Calculated properties

formula; system; theory; remark; result
methylated a-SiO₂ slab modeling SiOCH, bearing 2.8 Si-CH₃ groups and 1.4 OH groups per nm²; reaction OH* + HexSH → C6H13S* + H2O (HexSH = hexanethiol), 1.45 nm² periodic slab model; r²SCAN+rVV10; "this method missed its lab check on barriers; one patch of a glass that a learned potential made; the slab may have a lower form"; "activation barrier (from the adsorbed state) 1.69 eV; transition-state energy (relative to the separated reactants) 0.83 eV"
Si(110), with one H on each top Si atom; etch step (*Si)(*SiH)2Si(OH) + H2O(g) + H2O(g) → (*Si)(*SiH)Si(OH)2 + *SiH2 + H2O(g) (H2O breaking the Si-Si chain bond, with a second H2O as the proton's relay), 1.25 nm² cell; HSE06-D3(BJ)//r²SCAN+rVV10 with a ωB97M-V cluster correction; "r2SCAN+rVV10 missed its lab check on barriers; a lower path may exist"; "activation barrier (from the adsorbed state) 2.52 eV; transition-state energy (relative to the separated reactants) 1.77 eV; reverse barrier (from the adsorbed products) 1.91 eV"